Formula; Symmetry; System; Functional; Remark; Result
CHNH₂(ads) → CNH₂(ads) + H(ads) on Si-terminated NbSi₂(10-12); -; -; r²SCAN+rVV10//rev-vdW-DF2; "the same calculation in rev-vdW-DF2 missed its lab check; the surface itself rearranges"; activation barrier relative to the adsorbed reactant 0.82 eV
amorphous phase of In-Ga-Zn-O with 1:3:2 cation stoichiometry; -; "O atom (bonded to 1 Ga and 3 Zn; 3.21 Å from the defect) at an O vacancy holding one H (charge +1; as H on metal; the missing O was bonded to 1 In, 1 Ga and 1 Zn; nearest metals Zn at 1.7 Å, Ga at 2.0 Å, In at 2.6 Å, Ga at 3.1 Å and Ga at 3.2 Å)"; LAK on r²SCAN geometries; "such values missed their lab check; a learned potential made the glass"; oxygen-17 quadrupolar coupling C_Q -2.67 MHz
hydrogenated amorphous silicon carbide (SiC:H) with 42% H (modelled as Si40C44H60); -; one HF molecule; r²SCAN+rVV10; "not checked against measurements; the glass is a bond-switching model"; "median percolation barrier for permeation through 5 glass cells, each measured from the free gas 0.67 eV; gas permeation activation barrier with zero-point vibrational energy (free gas to the highest point on the easiest path through the amorphous matrix, median for 5 cells) 0.73 eV; median of ETS − E_min for diffusion over 5 cells (TS: highest point of the easiest path through the glass, min: lowest-energy site) 1.09 eV; diffusion activation barrier ED with zero-point vibrational energy (deepest well to the highest point on the easiest path through the amorphous matrix, median for 5 cells) 1.09 eV"
amorphous phase of In-Ga-Zn-O with 1:1:2 cation stoichiometry; -; "In atom (neighbours O at 2.09, 2.12, 2.14, 2.16 and 2.37 Å; nearest metal Ga at 3.08 Å; 4.77 Å from the defect) at an O vacancy holding one H (charge 0; as H on metal; the missing O was bonded to 1 In and 2 Zn; nearest metals In at 1.6 Å, Zn at 2.2 Å, Zn at 2.4 Å, Zn at 3.1 Å and Ga at 3.4 Å)"; r2SCAN; "a learned potential made the glass; it may ionize in a larger cell; this form is never the stable one in HSE06"; "l = 0 component of the spin population in the atom's PAW augmentation sphere 0.010 electrons; p-orbital spin population in the atom's PAW sphere 0.004 electrons; d-projected spin population within the atomic PAW sphere 0.001 electrons"
gaseous Au(PH3)⁺; -; singlet, cation of: (phosphine)gold; ωB97X-D3(BJ); -; Au–P distance 2.242 Å
second transition state in the aqueous cleavage of the Si-C bond of Si(OH)3-CH2SiH3 (a cluster model of SiC or SiCO) by water (helped by ethylenediamine); -; "3 further explicit waters, etchant at 1 mol/L, associative path; at this point: Si-C breaks and H transfer"; B3LYP-D4/C-PCM; -; "r(Si–C_leaving) 2.826 Å; magnitude of the imaginary frequency ν‡ 185 cm-1"
bare Si0.5Ge0.5(100), with buckled dimers (p(2×2)) versus amorphous SiO2 with 4.1 OH per nm²; -; initial uptake of GeH4 with no inhibitor, precursor partial pressure 10 Pa; transition-state theory on r²SCAN+rVV10 (no better than guessing on published processes); "this method missed its lab check on sticking probabilities; first steps on ideal surfaces, not a film's selectivity; one patch of a glass that a learned potential made; the reference surface relaxed to a lower form; the slab has a lower form; this approach missed its lab check on selectivity; uptake on bare SiGe may be too low"; log10 of the uptake rate on bare SiGe over that on SiO2 (400 °C) 11.1
InGaZnO₄; P2/m; vacancy–H defect pair (V_Zn–Hᵢ), Ga and Zn ordered in rows, charge 0, spin 1/2, about C1 symmetry, nucleus: O with 2 Ga at 1.86 to 2.11 Å and 2 Zn at 2.03 Å, 2.69 Å from the atom with the most spin; HSE06; this charge is never the stable one; p-orbital spin population in the atom's PAW sphere 0.032 electrons
reaction Ti(N(CH3)2)2Cl2* + SiCl3* → Ti(N(CH3)2)2Cl* + SiCl4* on Si-terminated C54-TiSi2(111); -; -; r²SCAN+rVV10//rev-vdW-DF2; this method puts whole depositions too far uphill; reaction energy relative to isolated adsorbed species, without coadsorbate interactions 1.15 eV
ceria (CeO₂); Fm-3m; substitutional Mg on the Ce site; HSE06; this charge state isn't settled; "r_min(Mg–O), charge state q = +4 2.02 Å; Δr(Mg) from the lattice site, q = +4 0.64 Å; r_min(Mg–O), charge state q = +2 2.05 Å; Δr(Mg) from the lattice site, q = +2 0.70 Å; r_min(Mg–O), charge state q = +1 2.03 Å; Δr(Mg) from the lattice site, q = +1 0.63 Å"
gaseous Ir(NMe2)3; -; name: tris(dimethylamido)iridium; ωB97X-D3(BJ); -; "distance from the iridium centre to a ligand nitrogen atom 1.857 Å; N–Ir–N valence angle 120 degrees"
gaseous Cr(CO)5(PMe3); -; -; PBE0-D3(BJ); -; "dipole moment μ 5.57 D; highest occupied molecular orbital eigenvalue, ε_HOMO -6.53 eV; calculated E_LUMO − E_HOMO 5.62 eV; E_ZPVE 416.9 kJ mol⁻¹; S°(298 K) 585 J/(mol K); harmonic IR peak position of the most intense band 2050 cm-1"
hydroxyl-terminated α-Al₂O₃(0001) at a bridging OH coverage of 15.3 nm⁻²; -; "surface O atom (bonded to H and 2 Al, and to Ti of the adsorbate; donating 2 H bonds to O; level with the adsorbate-free surface's top heavy atom; one of 3 alike) beside intact adsorbed TiCl4, coverage 0.73 × 10¹⁴ cm⁻²"; r²SCAN+rVV10; -; "bond length d(O-H) 0.98 Å; length of the shortest oxygen–aluminum bond 1.88 Å; maximum O–Al bond length 1.99 Å; O(surface)-Ti(adsorbate) bond distance 2.18 Å; shortest H···O distance as hydrogen-bond donor 2.07 Å"
HfO₂ glass; -; reaction Hf-O + CH3OH → Hf-OCH3 + H-O of one molecule with one Hf-O bond, one 2.4 Å bond, chosen for its low-lying saddle point, between the attacked Hf (bonded to 6 O) and the leaving O (bonded to 4 Hf, at 88°, 122° and 132° to the bond); PBE0-D3(BJ) on r²SCAN+rVV10 geometries; a learned potential made the glass; "calculated electronic gap of the cell at k = 0 before the gas molecule enters 6.44 eV; calculated reactant-state energy gap of the cell at the Gamma point (molecule alongside) 6.41 eV"
[In(H₂O)₆]^3+ + C₃H₄N₂ <=> [In(C₃H₄N₂)(H₂O)₅]^3+ + H₂O (aqueous); -; ligand, in any protonation state: imidazole; DLPNO-CCSD(T)/CBS//B3LYP-D4 plus ωB97M-V/SMD solvation with no outer waters; "the same calculation in ωB97M-V/SMD missed its lab check; the method's mean absolute error on like measurements is 9.5 log units"; log10 of the association constant at 25 °C 7.0
bare NiSi(010), in the setting Pnma, whose b is the shortest axis; -; "O atom (bonded to C, and to Si of the surface; O-C 1.27 Å, O-surface Si 1.78 Å) of intact adsorbed W(CO)6, coverage 0.89 per nm²"; r²SCAN+rVV10; "the thin slab distorts; the surface is metastable, as it has a lower form; a bond of the surface opens"; Δz above the uppermost heavy atom of the adsorbate-free surface 1.5 Å
gaseous YCl3(NHMe2); -; name: trichloro(dimethylamine)yttrium; ωB97M-V//ωB97X-D3(BJ); not checked against measurements; "vertical ionization energy 10.90 eV; AIE (cation is a loosely bound fragment complex) 9.31 eV; AEA 0.37 eV; vertical detachment energy (VDE) of the anion 1.16 eV"
wurtzite AlN with Mg on 12.5% of the cation sites and Sn on 12.5% of the cation sites; -; stress-free, one quasi-random Al36Mg6Sn6N48 cell, uniform polarization reversal through the layered hexagonal structure; PBEsol; "the same calculation in r2SCAN+rVV10 missed its lab check; real films switch at far lower fields"; "theoretical intrinsic coercivity from the steepest slope of the polarization-reversal path, forward 23.2 MV/cm; intrinsic coercive field from max. dE/dP along the path, backward switching 22.6 MV/cm"
WCl₆/(2×2)-O/Ru(0001) with a quarter monolayer of hcp-site O; -; coverage 0.99 per nm², reacted: split into WCl4 (on O and Ru) and 2 × Cl (on Ru), 2 W-Cl bonds opened; r²SCAN+rVV10; -; "q_Bader(adsorbate), summed over its original atoms -0.81 e; adsorbate-induced work function change 0.32 eV"
ZnEt2 adsorbed on bare AlN(10-10); -; coverage 0.59 per nm², reacted: split into ZnC2H5 (on N) and C2H5 (on Al), 1 Zn-C bond opened; ωB97M-V//r²SCAN+rVV10; "not checked against measurements; other products may be lower"; adsorption energy of the reacted state relative to the gas-phase molecule (negative if exothermic) -2.87 eV
clean Mo(110); -; reaction GaCl3 → Ga* + Cl* + Cl* + Cl* (in which further bonds part too), A = 1.12 nm², P = 10 Pa; transition-state theory on r²SCAN+rVV10; "this method missed its lab check on sticking probabilities; a lower, reacted state exists; an upper limit; no saddle was found; other bonds change too"; "log10(r_net / s⁻¹) per site at 150 °C, competing reactions neglected 4.3; log10(r_net / s⁻¹) per site at 250 °C, competing reactions neglected 4.2; log10(r_net / s⁻¹) per site at 350 °C, competing reactions neglected 4.2; log10(r_net / s⁻¹) per site at 450 °C, competing reactions neglected 4.2"
amorphous oxide of Ga and Zn in the atomic ratio 5:1; -; "O atom (bonded to 3 Ga; 3.98 Å from the defect) at an O vacancy holding two H (charge +2; as one H on metal and a hydroxyl; the missing O was bonded to 2 Ga and 2 Zn; nearest metals Ga at 1.8 Å, Zn at 2.2 Å, Ga at 2.3 Å, Zn at 2.5 Å and Ga at 3.2 Å)"; HSE06 on r²SCAN geometries; "such values missed their lab check; a learned potential made the glass"; oxygen-17 quadrupolar coupling C_Q 4.55 MHz
diamond cubic Si; Fd-3m; interstitial Os, charge -1, spin 1/2, about D2d symmetry, nucleus: Si with 4 Si at 2.35 to 2.36 Å, 4.48 Å from the atom with the most spin, mean of 4 alike; PBEsol on HSE06 geometries; the isotropic part lacks core polarization; "²⁹Si isotropic hyperfine coupling constant 1.44 MHz; silicon-29 dipolar hyperfine coupling constant (A∥ − A_iso)/2 -0.06 MHz"
clean W(110); -; "reaction [C4H10N]* + MoCl5 → Cl* + [C4H10N]MoCl4 at a full inhibitor layer of butylamine (bound by BuNH2 → C4H10N* + ½ H2; 6.1 per nm²), simulation cell cross-section 1.48 nm²"; r²SCAN+rVV10; "not checked against measurements; other bonds change too"; "reaction energy to the adsorbed products, relative to the separated reactants -0.94 eV; reaction energy to the fully separated products, referenced to the separated reactants 0.26 eV"